First-principles data

amorphous InGaZnO4 (cooled at 270 K/ps), H atom (neighbours Ga at 1.59 Å (which has 4 O); nearest O at 2.41 and 2.46 Å) at interstitial H (charge -1; as H on metal; nearest metals Ga at 1.6 Å, Zn at 2.3 Å, Zn at 2.5 Å, In at 3.1 Å and Ga at 3.1 Å)
functional: LAK on r²SCAN geometries
remark: such values missed their lab check, which had only other elements; a learned potential made the glass; usually not the lowest form at this charge
nuclear quadrupole coupling constant C_Q of ²H: 0.070 MHz
asymmetry η_Q of the quadrupole coupling tensor: 0.05